- Al₂GaInSb₄ in Amm2: TASK computed Eg 0.88 eV
- As₅P₃Ta₄ in P1: DFT-LDA ΔHf -0.62 eV atom⁻¹
- Ni₄S₃Te in Pm: rVV10 ΔHf -0.35 eV atom⁻¹
- gadolinium oxybromide (GdOBr) in P4/nmm: GGA-PBEsol (remark: without LO-TO splitting) highest optical phonon frequency at Γ 593 cm^-1